Simulation summary

Formula  Space group  Theory  Result
Tl₂ZnCl₄  No. 11  r2SCAN+rVV10  band centre from the valence band top (filled shells, Cl 3p) -1.80 eV
Rb₂NaAcBr₆  No. 14  r2SCAN+rVV10  band centre from the valence band top (filled shells, Br 4p) -0.65 eV
ordered Cs₀.₅Li₀.₅TlBr₄  No. 155  r2SCAN+rVV10  band centre from the valence band top (filled shells, Br 4p) -1.35 eV
ordered InSe₀.₇₅S₀.₂₅  No. 31  r2SCAN+rVV10  band centre from the valence band top (filled shells, S 3p) -3.15 eV